Simulation summary

PBE gives the K2S3 (100) surface [Cmc21] (14.7 Å thick) a surface energy per unit area of 0.2 J/m^2. PET-OMat-S (machine-learned potential) gives the (001) surface of NiO [Fm-3m] (6.3 Å film) (remark: not the ground state) a surface energy per unit area of 0.9 J/m^2. PET-OMat-S (machine-learned potential) gives the Ga4AlAs5 (100) surface [Imm2] (6.0 Å thick) a surface energy per unit area of 0.6 J/m^2. rev-vdW-DF2 gives the η-AuSn4 (001) surface [Ccce] (6.7 Å thick) (remark: doubtful: it includes the strain energy of another functional's geometry) a surface energy per unit area of 0.6 J/m^2. PBEsol predicts that the (11-20) surface of In3Ga2As3Sb2 [R3m] (6.5 Å film) has a surface energy per unit area of 0.5 J/m^2. r2SCAN gives the Hf2CoNi3Si4 (010) surface [Cm] (5.6 Å thick) (remark: doubtful: it includes the strain energy of another functional's geometry) a surface energy per unit area of 2.5 J/m^2. PBEsol predicts that the rutile MoO2 (001) surface [P42/mnm] (6.3 Å thick) (remark: doubtful: the cells may differ in a second way, such as a distortion that only some of them made, so their differences needn't come from the stated change) has a surface energy per unit area of 1.1 J/m^2. PBEsol gives the TiNbCN (11-20) surface [R3m] (4.6 Å thick) a surface energy per unit area of 3.3 J/m^2. MACE-MPA-0 (machine-learned potential) predicts that the (001) surface of MoAl12 [Im-3] (3.8 Å film) has a surface energy per unit area of 1.2 J/m^2. PBEsol predicts that the LiMg2 (10-10) surface [P-3m1] (5.5 Å thick) has a surface energy per unit area of 0.7 J/m^2. PET-OMAD-S (machine-learned potential) gives the CsCl-type RuSi (110) surface (10.3 Å thick) a surface energy per unit area of 1.8 J/m^2. EAM (force field) predicts that the α-Zr (10-10) surface (13.8 Å thick) has a surface energy per unit area of 1.5 J/m^2. In the lab, Zr (α (hcp), P63/mmc) shows a mean surface energy of 1.9 J/m². PBEsol predicts that the rutile GeO2 (001) surface [P42/mnm] (4.3 Å thick) has a surface energy per unit area of 2.5 J/m^2. r2SCAN gives the CaCd3 (111) surface [Pm-3m] (13.2 Å thick) (remark: doubtful: it includes the strain energy of another functional's geometry) a surface energy per unit area of 0.5 J/m^2. PBE gives the (111) surface of CaF2 [Fm-3m] (9.2 Å film) (remark: doubtful: it includes the strain energy of another functional's geometry) a surface energy per unit area of 0.3 J/m^2. When the (111) surface of CaF2 (Fm-3m) is measured, the surface energy is 0.45 J/m² (fluorite, single crystal, (111) face, cleavage). PBEsol predicts that the NbZrCN (110) surface [P4/mmm] (9.0 Å thick) has a surface energy per unit area of 1.6 J/m^2. MEAM (force field) gives the MnFe2Ni3 (001) surface [P2/m] (12.2 Å thick) a surface energy per unit area of 1.9 J/m^2. PBE predicts that the SnSiO4 (010) surface [Cmmm] (12.9 Å thick) (remark: doubtful: it includes the strain energy of another functional's geometry) has a surface energy per unit area of 1.0 J/m^2. PBEsol predicts that the (001) surface of rock-salt BaO [Fm-3m] (8.2 Å film) has a surface energy per unit area of 0.4 J/m^2. PET-MAD-S 1.6 (machine-learned potential) gives the (010) surface of SnGe2Te3 [Cm] (8.5 Å film) a surface energy per unit area of 0.2 J/m^2. SevenNet-l3i5 (machine-learned potential) gives the (11-20) surface of MoRu [P-6m2] (5.5 Å film) a surface energy per unit area of 2.5 J/m^2. revPBE+D3(BJ) predicts that the HInO2 (100) surface [Pmn21] (11.7 Å thick) (remark: doubtful: it includes the strain energy of another functional's geometry) has a surface energy per unit area of 1.6 J/m^2. r2SCAN gives the (100) surface of Pb2SnSe3 [Immm] (4.3 Å film) a surface energy per unit area of 0.2 J/m^2. PBE predicts that the CaZn2Sb2 (10-11) surface [P-3m1] (3.5 Å thick) has a surface energy per unit area of 0.4 J/m^2. PBEsol gives the Mn3Fe4 (0001) surface [R-3m] (11.2 Å thick) (remark: doubtful) a surface energy per unit area of 3.2 J/m^2. PBE+D3 gives the layered hexagonal AlN (10-10) surface [P63/mmc] (8.6 Å thick) (remark: doubtful: it includes the strain energy of another functional's geometry) a surface energy per unit area of 2.2 J/m^2. PET-OMat-S (machine-learned potential) gives the GeSnC2 (11-20) surface [R3m] (5.1 Å thick) a surface energy per unit area of 0.7 J/m^2. LDA gives the orthorhombic MgSiN2 (010) surface [Pna21] (6.5 Å thick) (remark: doubtful: it includes the strain energy of another functional's geometry) a surface energy per unit area of 2.3 J/m^2. MACE-MPA-0 (machine-learned potential) gives the (111) surface of L12 Ni3Fe [Pm-3m] (4.1 Å film) a surface energy per unit area of 1.9 J/m^2. PET-OMat-S (machine-learned potential) gives the L12 CuNi3 (111) surface (6.0 Å thick) a surface energy per unit area of 1.9 J/m^2. RPBE gives the CsKF2 (110) surface [P4/mmm] (8.8 Å thick) (remark: doubtful: it includes the strain energy of another functional's geometry) a surface energy per unit area of 0.0 J/m^2. r2SCAN gives the Al3InAsSb3 (11-20) surface [R3m] (8.7 Å thick) a surface energy per unit area of 0.9 J/m^2.